Relaxed structures from a DFT study of Ta on Si's site at the perfect 60° dislocation in Si (Fd-3m)

They can include metastable forms and reference structures, such as a clean host or a free molecule. Learned potentials proposed many of the starting structures, and made any amorphous part.

The defect in the dipole's cell (Si575Ta, charge -1), relaxed in r2SCAN:
576
Lattice="18.2425 -18.9558 -1.0481 21.6862 18.9558 0.6063 0 0 15.3992" pbc="T T T"
Si 23.847 -0.417 -0.196
Si 26.018 0.361 -0.232
Si 17.63 -2.763 -0.062
Si 19.826 -16.202 0.011
Si 22.109 -15.398 0.023
Si 15.479 -3.599 0.006
Si 22.12 -3.554 -0.031
Si 24.342 -2.752 -0.007
Si 15.483 -15.439 0.066
Si 15.642 -13.087 0.134
Si 22.28 -13.032 0.072
Si 17.849 -12.252 0.089
Si 24.552 -12.268 0.112
Si 17.896 -9.892 0.107
Si 24.6 -9.875 0.109
Si 20.108 -9.083 0.082
Si 13.5 -6.834 0.146
Si 20.057 -6.719 0.051
Si 26.85 -6.65 0.123
Si 15.643 -5.952 0.087
Si 22.27 -5.921 0.05
Si 29.114 -3.308 0.133
Si 11.291 -3.179 0.143
Si 13.544 -9.153 0.176
Si 26.855 -9.076 0.168
Si 29.101 -5.761 0.185
Si 11.343 -9.885 0.343
Si 10.884 -0.931 0.329
Si 31.538 -2.616 0.372
Si 32.159 -0.28 0.441
Si 9.124 -6.144 0.48
Si 38.782 -0.43 0.517
Si 34.461 0.397 0.527
Si 6.908 -6.786 0.599
Si 9.135 -3.857 0.587
Si 34.947 2.727 0.726
Si 4.973 -2.741 0.755
Si 30.806 3.852 0.901
Si 33.036 6.764 0.885
Si 5.419 -0.407 0.97
Si 7.696 0.312 1.038
Si 1.129 0.416 0.975
Si 30.818 6.135 1.022
Si 8.398 2.619 1.133
Si 28.6 9.861 1.132
Si 10.84 3.287 1.339
Si 10.843 5.74 1.295
Si 26.461 6.774 1.289
Si 13.087 9.055 1.314
Si 26.408 9.107 1.277
Si 24.291 13.07 1.344
Si 28.675 3.132 1.396
Si 24.495 3.552 1.428
Si 17.679 5.909 1.424
Si 24.314 5.909 1.356
Si 13.095 6.63 1.356
Si 19.89 6.706 1.416
Si 19.834 9.069 1.393
Si 15.34 9.859 1.372
Si 22.045 9.875 1.364
Si 22.087 12.235 1.391
Si 15.384 12.254 1.375
Si 17.655 13.018 1.413
Si 24.44 15.423 1.418
Si 15.626 2.722 1.489
Si 22.33 2.741 1.51
Si 17.835 3.544 1.503
Si 17.818 15.385 1.466
Si 20.099 16.186 1.477
Si 29.232 0.842 1.576
Si 13.975 -0.46 1.672
Si 20.554 -0.415 1.714
Si 16.115 0.385 1.658
Si 22.737 0.405 1.722
Si 27.261 -0.357 1.759
Si 18.76 -15.401 1.948
Si 18.762 -3.566 1.88
Si 14.375 -2.81 1.925
Si 20.949 -2.762 1.87
Si 16.524 -16.245 1.971
Si 18.937 -13.041 2.003
Si 21.174 -12.236 1.997
Si 21.226 -9.869 2.007
Si 16.805 -9.095 2.038
Si 23.464 -9.079 2.024
Si 16.743 -6.743 2.012
Si 23.429 -6.699 1.988
Si 18.928 -5.926 1.968
Si 25.667 -5.89 2.028
Si 12.36 -3.906 2.047
Si 25.566 -3.506 1.95
Si 27.826 -2.654 2.016
Si 14.597 -12.258 2.072
Si 14.621 -9.922 2.097
Si 27.978 -9.925 2.112
Si 30.232 -6.626 2.138
Si 12.434 -6.189 2.123
Si 10.238 -9.163 2.306
Si 32.517 -5.883 2.251
Si 32.643 -3.496 2.292
Si 10.228 -6.862 2.366
Si 34.981 -2.766 2.356
Si 35.484 -0.435 2.443
Si 31.375 0.696 2.437
Si 5.858 -5.961 2.546
Si 8.114 -2.95 2.547
Si 37.755 0.376 2.46
Si 5.924 -3.632 2.647
Si 33.995 3.627 2.679
Si 10.837 -0.897 2.775
Si 31.789 2.972 2.779
Si 34.079 5.953 2.782
Si 2.175 -0.395 2.9
Si 4.461 0.412 2.938
Si 8.556 -0.667 2.959
Si 4.954 2.745 2.995
Si 29.716 6.837 2.984
Si 29.696 9.138 3.037
Si 7.298 3.467 3.06
Si 7.424 5.857 3.093
Si 27.553 6.045 3.222
Si 9.711 6.597 3.197
Si 11.965 9.897 3.221
Si 25.314 9.92 3.2
Si 25.34 12.252 3.245
Si 12.149 2.622 3.319
Si 14.286 5.872 3.301
Si 21.014 5.912 3.342
Si 16.52 6.688 3.336
Si 23.203 6.713 3.286
Si 16.479 9.067 3.305
Si 23.14 9.071 3.275
Si 18.716 9.856 3.318
Si 18.764 12.224 3.334
Si 21.001 13.027 3.326
Si 19.003 2.745 3.445
Si 25.55 2.769 3.39
Si 14.397 3.49 3.378
Si 21.19 3.554 3.421
Si 27.619 3.718 3.38
Si 21.173 15.387 3.39
Si 23.412 16.226 3.37
Si 12.686 0.302 3.498
Si 17.229 -0.425 3.623
Si 19.395 0.399 3.611
Si 26.1 0.466 3.648
Si 23.932 -0.405 3.668
Si 22.118 -3.558 3.815
Si 17.638 -2.767 3.794
Si 24.336 -2.75 3.838
Si 19.829 -16.2 3.861
Si 15.485 -15.436 3.911
Si 22.107 -15.391 3.871
Si 22.279 -13.027 3.921
Si 17.854 -12.253 3.939
Si 20.108 -9.085 3.931
Si 20.056 -6.72 3.898
Si 15.643 -5.957 3.942
Si 22.27 -5.924 3.898
Si 15.49 -3.602 3.851
Si 11.214 -2.998 3.856
Si 15.646 -13.081 3.977
Si 24.55 -12.265 3.959
Si 17.897 -9.892 3.956
Si 24.599 -9.874 3.958
Si 26.855 -9.08 4.018
Si 13.514 -6.871 4.05
Si 26.849 -6.659 3.977
Si 29.102 -5.782 4.044
Si 29.107 -3.339 3.999
Si 13.55 -9.182 4.055
Si 11.343 -9.903 4.198
Si 31.529 -2.662 4.218
Si 9.133 -6.094 4.319
Si 32.16 -0.345 4.346
Si 6.916 -6.748 4.443
Si 9.128 -3.795 4.412
Si 38.794 -0.437 4.374
Si 34.465 0.396 4.38
Si 4.996 -2.743 4.62
Si 34.943 2.731 4.577
Si 33.026 6.745 4.74
Si 1.117 0.42 4.821
Si 30.811 3.791 4.778
Si 5.515 -0.418 4.862
Si 30.81 6.089 4.865
Si 7.863 0.291 4.976
Si 8.429 2.625 4.994
Si 28.597 9.9 4.982
Si 10.849 5.744 5.15
Si 26.423 6.862 5.106
Si 26.392 9.173 5.112
Si 10.855 3.294 5.199
Si 24.299 5.937 5.213
Si 13.099 6.631 5.208
Si 13.089 9.054 5.166
Si 19.834 9.07 5.242
Si 15.343 9.854 5.225
Si 22.046 9.874 5.209
Si 15.389 12.245 5.23
Si 22.088 12.236 5.24
Si 24.297 13.065 5.195
Si 15.615 2.722 5.334
Si 28.725 2.979 5.31
Si 17.831 3.539 5.35
Si 24.445 3.58 5.3
Si 17.675 5.906 5.273
Si 19.888 6.705 5.265
Si 17.658 13.01 5.265
Si 17.826 15.374 5.32
Si 24.453 15.421 5.277
Si 20.101 16.181 5.327
Si 22.299 2.748 5.365
Si 13.842 -0.504 5.493
Si 20.554 -0.418 5.547
Si 16.01 0.374 5.489
Si 22.718 0.405 5.533
Si 27.262 -0.33 5.649
Si 18.765 -3.572 5.732
Si 20.949 -2.764 5.717
Si 16.529 -16.242 5.818
Si 18.765 -15.403 5.798
Si 23.423 -6.706 5.838
Si 18.934 -5.931 5.819
Si 12.288 -3.736 5.81
Si 25.549 -3.515 5.798
Si 14.377 -2.812 5.762
Si 18.938 -13.044 5.855
Si 14.607 -12.278 5.926
Si 21.175 -12.239 5.85
Si 21.224 -9.872 5.858
Si 16.808 -9.097 5.888
Si 23.462 -9.085 5.875
Si 16.75 -6.742 5.863
Si 12.387 -6.061 5.939
Si 25.658 -5.896 5.879
Si 27.797 -2.65 5.858
Si 14.636 -9.951 5.956
Si 27.978 -9.923 5.964
Si 30.234 -6.631 5.995
Si 10.243 -9.141 6.145
Si 32.519 -5.887 6.104
Si 10.22 -6.838 6.205
Si 32.646 -3.501 6.15
Si 34.986 -2.769 6.205
Si 35.493 -0.438 6.299
Si 37.763 0.377 6.312
Si 31.379 0.654 6.295
Si 5.873 -5.948 6.405
Si 8.176 -2.947 6.422
Si 29.094 0.884 6.401
Si 5.969 -3.618 6.512
Si 34.014 3.621 6.545
Si 31.824 2.942 6.643
Si 34.085 5.949 6.633
Si 2.145 -0.394 6.739
Si 4.415 0.422 6.752
Si 4.949 2.749 6.839
Si 29.712 6.858 6.809
Si 8.759 -0.722 6.916
Si 7.295 3.481 6.902
Si 7.421 5.866 6.939
Si 29.702 9.157 6.871
Si 27.504 6.183 7.03
Si 9.71 6.601 7.047
Si 27.573 3.902 7.102
Si 23.194 6.733 7.14
Si 23.137 9.087 7.129
Si 11.966 9.895 7.075
Si 25.315 9.93 7.063
Si 25.35 12.263 7.104
Si 12.154 2.591 7.178
Si 25.565 2.792 7.221
Si 14.397 3.479 7.232
Si 14.286 5.864 7.155
Si 21.011 5.916 7.195
Si 16.52 6.683 7.19
Si 16.479 9.064 7.159
Si 18.715 9.855 7.17
Si 18.761 12.223 7.189
Si 20.998 13.025 7.177
Si 21.163 15.385 7.243
Si 23.397 16.224 7.215
Si 18.993 2.745 7.297
Si 21.175 3.556 7.278
Si 17.216 -0.422 7.437
Si 12.752 0.276 7.424
Si 19.39 0.398 7.438
Si 23.824 -0.406 7.498
Si 25.963 0.44 7.467
Si 17.628 -2.763 7.637
Si 19.824 -16.204 7.719
Si 22.107 -15.4 7.727
Si 22.265 -5.927 7.75
Si 15.478 -3.598 7.705
Si 22.111 -3.562 7.664
Si 24.319 -2.741 7.683
Si 15.503 -15.441 7.768
Si 15.649 -13.088 7.836
Si 22.279 -13.033 7.774
Si 17.853 -12.253 7.79
Si 24.551 -12.27 7.813
Si 17.896 -9.893 7.807
Si 24.599 -9.877 7.81
Si 20.107 -9.086 7.783
Si 13.501 -6.832 7.844
Si 20.053 -6.723 7.751
Si 26.847 -6.654 7.826
Si 15.644 -5.951 7.786
Si 29.099 -3.314 7.843
Si 11.293 -3.175 7.843
Si 13.546 -9.15 7.874
Si 26.854 -9.079 7.869
Si 29.098 -5.767 7.89
Si 11.346 -9.878 8.04
Si 10.886 -0.927 8.029
Si 31.534 -2.644 8.067
Si 9.125 -6.137 8.18
Si 38.773 -0.43 8.25
Si 32.214 -0.336 8.216
Si 34.494 0.387 8.248
Si 6.908 -6.774 8.299
Si 9.137 -3.852 8.287
Si 34.975 2.72 8.427
Si 4.973 -2.741 8.456
Si 30.801 3.851 8.593
Si 33.037 6.772 8.578
Si 5.418 -0.406 8.671
Si 7.696 0.312 8.738
Si 1.123 0.413 8.692
Si 30.82 6.136 8.691
Si 8.398 2.619 8.833
Si 28.595 9.876 8.832
Si 29.037 0.937 8.857
Si 28.637 3.19 9.006
Si 10.842 3.286 9.04
Si 10.844 5.739 8.996
Si 26.418 6.855 8.985
Si 13.09 9.05 9.017
Si 26.387 9.164 8.982
Si 24.292 13.069 9.046
Si 24.45 3.589 9.131
Si 17.68 5.909 9.126
Si 24.29 5.942 9.063
Si 13.097 6.626 9.058
Si 19.89 6.709 9.118
Si 19.834 9.072 9.094
Si 15.342 9.857 9.079
Si 22.044 9.88 9.063
Si 22.086 12.238 9.091
Si 15.385 12.253 9.089
Si 17.656 13.017 9.121
Si 24.44 15.421 9.12
Si 15.627 2.722 9.191
Si 22.304 2.751 9.215
Si 17.837 3.544 9.207
Si 17.817 15.384 9.185
Si 20.098 16.185 9.186
Si 13.978 -0.459 9.373
Si 20.526 -0.417 9.408
Si 27.178 -0.298 9.418
Si 16.119 0.385 9.36
Si 22.694 0.407 9.402
Si 18.759 -3.57 9.579
Si 25.548 -3.498 9.641
Si 14.377 -2.809 9.626
Si 20.943 -2.762 9.566
Si 16.515 -16.247 9.686
Si 18.754 -15.403 9.655
Si 18.933 -13.043 9.707
Si 21.171 -12.238 9.7
Si 21.224 -9.871 9.708
Si 16.801 -9.1 9.737
Si 23.462 -9.081 9.724
Si 16.741 -6.746 9.712
Si 23.425 -6.701 9.687
Si 18.925 -5.93 9.668
Si 25.658 -5.885 9.725
Si 12.362 -3.904 9.747
Si 27.788 -2.61 9.699
Si 14.588 -12.266 9.768
Si 14.617 -9.929 9.795
Si 27.977 -9.926 9.813
Si 30.229 -6.628 9.84
Si 12.437 -6.186 9.822
Si 10.242 -9.157 10.002
Si 32.509 -5.871 9.961
Si 32.616 -3.478 10.019
Si 31.133 0.7 10.029
Si 10.23 -6.857 10.065
Si 34.959 -2.758 10.067
Si 8.115 -2.949 10.248
Si 35.42 -0.421 10.211
Si 37.715 0.378 10.19
Si 5.859 -5.958 10.25
Si 5.926 -3.63 10.349
Si 31.794 2.923 10.428
Si 33.991 3.605 10.363
Si 10.839 -0.896 10.475
Si 34.071 5.937 10.469
Si 2.18 -0.398 10.608
Si 4.464 0.411 10.641
Si 8.559 -0.666 10.658
Si 4.955 2.744 10.697
Si 29.724 6.842 10.658
Si 29.702 9.143 10.727
Si 7.299 3.466 10.761
Si 7.424 5.856 10.794
Si 27.536 6.12 10.882
Si 9.711 6.596 10.897
Si 11.964 9.896 10.921
Si 25.309 9.933 10.92
Si 12.15 2.621 11.02
Si 27.598 3.818 10.99
Si 14.288 5.87 11.004
Si 21.012 5.919 11.048
Si 16.522 6.686 11.04
Si 23.194 6.736 10.993
Si 16.481 9.065 11.01
Si 23.134 9.087 10.98
Si 18.718 9.856 11.021
Si 18.765 12.222 11.039
Si 25.339 12.261 10.958
Si 21.003 13.026 11.03
Si 25.552 2.799 11.058
Si 14.398 3.488 11.08
Si 21.188 3.562 11.131
Si 21.175 15.385 11.096
Si 23.415 16.222 11.074
Si 12.689 0.302 11.2
Si 19.004 2.747 11.154
Si 17.231 -0.424 11.329
Si 23.887 -0.396 11.339
Si 19.397 0.4 11.318
Si 26.034 0.476 11.314
Si 22.115 -3.556 11.513
Si 17.639 -2.768 11.495
Si 24.329 -2.737 11.535
Si 19.828 -16.2 11.564
Si 15.452 -15.444 11.616
Si 22.106 -15.391 11.573
Si 22.278 -13.028 11.622
Si 17.841 -12.257 11.639
Si 20.104 -9.087 11.631
Si 20.053 -6.722 11.597
Si 15.643 -5.959 11.642
Si 22.267 -5.923 11.598
Si 15.491 -3.603 11.552
Si 11.216 -2.997 11.557
Si 15.629 -13.088 11.678
Si 24.549 -12.265 11.659
Si 17.892 -9.896 11.656
Si 24.597 -9.874 11.658
Si 26.851 -9.078 11.717
Si 13.513 -6.874 11.749
Si 26.841 -6.655 11.673
Si 29.088 -5.773 11.733
Si 29.081 -3.327 11.681
Si 13.548 -9.186 11.753
Si 11.341 -9.91 11.892
Si 31.469 -2.601 11.922
Si 9.135 -6.095 12.018
Si 6.919 -6.753 12.144
Si 9.129 -3.795 12.112
Si 38.789 -0.436 12.079
Si 31.837 -0.222 12.106
Si 34.268 0.418 12.104
Si 4.999 -2.744 12.322
Si 34.9 2.722 12.285
Si 30.851 3.767 12.42
Si 33.026 6.735 12.428
Si 1.115 0.421 12.523
Si 30.815 6.066 12.529
Si 5.523 -0.419 12.562
Si 7.868 0.291 12.676
Si 8.431 2.625 12.694
Si 28.772 2.867 12.733
Si 28.604 9.893 12.679
Si 10.849 5.744 12.85
Si 26.435 6.849 12.809
Si 26.401 9.166 12.827
Si 10.856 3.294 12.898
Si 24.301 5.95 12.911
Si 13.099 6.631 12.908
Si 13.089 9.054 12.866
Si 19.834 9.069 12.946
Si 15.341 9.858 12.925
Si 22.046 9.876 12.917
Si 22.089 12.236 12.945
Si 15.385 12.25 12.932
Si 24.298 13.065 12.907
Si 15.616 2.721 13.038
Si 24.475 3.601 12.978
Si 17.677 5.904 12.977
Si 19.889 6.705 12.971
Si 17.656 13.013 12.966
Si 17.818 15.378 13.023
Si 24.457 15.42 12.983
Si 20.096 16.182 13.028
Si 22.325 2.761 13.069
Si 17.832 3.537 13.057
Si 13.843 -0.506 13.195
Si 27.289 -0.32 13.185
Si 16.012 0.373 13.194
Si 22.736 0.421 13.234
Si 20.569 -0.41 13.258
Si 18.768 -3.571 13.434
Si 20.954 -2.759 13.419
Si 16.512 -16.241 13.517
Si 18.753 -15.403 13.497
Si 21.171 -12.238 13.549
Si 23.424 -6.701 13.537
Si 18.934 -5.931 13.519
Si 12.288 -3.739 13.51
Si 25.555 -3.498 13.493
Si 14.377 -2.814 13.463
Si 27.796 -2.622 13.545
Si 18.932 -13.044 13.553
Si 14.583 -12.292 13.626
Si 21.223 -9.871 13.558
Si 16.801 -9.102 13.588
Si 23.462 -9.082 13.574
Si 16.749 -6.745 13.563
Si 12.386 -6.065 13.638
Si 25.659 -5.885 13.577
Si 14.627 -9.962 13.656
Si 27.978 -9.92 13.661
Si 30.23 -6.621 13.686
Si 10.246 -9.15 13.843
Si 32.511 -5.865 13.796
Si 32.621 -3.47 13.836
Si 10.219 -6.845 13.904
Si 34.967 -2.754 13.898
Si 35.431 -0.415 13.964
Si 37.727 0.382 13.996
Si 5.875 -5.954 14.105
Si 8.176 -2.949 14.122
Si 30.866 0.705 14.138
Si 5.97 -3.623 14.213
Si 33.943 3.593 14.248
Si 31.738 2.894 14.348
Si 34.057 5.924 14.332
Si 2.155 -0.393 14.431
Si 4.422 0.423 14.448
Si 4.952 2.75 14.537
Si 29.762 6.836 14.497
Si 8.759 -0.724 14.617
Si 7.298 3.482 14.601
Si 7.422 5.867 14.638
Si 29.706 9.142 14.568
Ta 28.34 1.387 14.689
Si 27.569 6.137 14.707
Si 9.71 6.603 14.745
Si 27.625 3.837 14.803
Si 23.204 6.726 14.846
Si 23.142 9.08 14.833
Si 11.964 9.902 14.77
Si 25.324 9.912 14.776
Si 25.355 12.251 14.811
Si 12.152 2.59 14.878
Si 25.583 2.758 14.879
Si 14.394 3.479 14.932
Si 14.284 5.864 14.854
Si 21.018 5.914 14.897
Si 16.517 6.683 14.889
Si 16.477 9.063 14.857
Si 18.714 9.854 14.87
Si 18.761 12.221 14.886
Si 20.998 13.024 14.878
Si 21.165 15.383 14.94
Si 23.398 16.227 14.914
Si 19.005 2.745 15.001
Si 21.191 3.555 14.98
Si 17.225 -0.421 15.142
Si 12.749 0.274 15.124
Si 19.403 0.398 15.148
